Computed values

PBE gives the R8 Ge(11-20) surface (7.4 Å film, hydrogen-capped) an IP of 4.55 eV.
Experimentally, CuInS2 (I-42d) has an ionisation energy of 5.05 eV. PBEsol predicts that the chalcopyrite CuInS₂(110) surface [I-42d] (3.9 Å film) has an IP of 5.29 eV.
PBE+D3(BJ) predicts that a neutral missing Mo atom (v_Mo) in trigonal W₃MoS₇Se [P3m1] (48-atom cell) has an average outward displacement of the defect's nearest neighbors of -0.009 Å and a maximum host-atom displacement of 0.036 Å.
PBEsol gives N replacing O (N_O) (site 3 of 5) in monoclinic NbVO₅ [Cc] (10% N) a total spin moment per cell of 1 Bohr magnetons and a maximum local spin moment of 0.508 Bohr magnetons.